First-principles data

*CH₂CHCHCH₂O + *O → *CH₂CHCHCHO + *OH on Ir(211) by r2SCAN+rVV10//rev-vdW-DF2 (remark: the same calculation in rev-vdW-DF2 missed its lab check) -> activation barrier from the separately adsorbed reactants 2.38 eV
reaction Si3H8* + Cl* → SiH3SiH2SiH2* + HCl* on Sc/Si-terminated ScSi(010) (axes c < a < b) by optB88-vdW//rev-vdW-DF2 (remark: the same calculation in rev-vdW-DF2 missed its lab check; the program warned about an electronic state; freeing the products takes more than this barrier; only an estimate, as no saddle converged; a reactant or product has no intact minimum) -> activation barrier from the separately adsorbed reactants 2.21 eV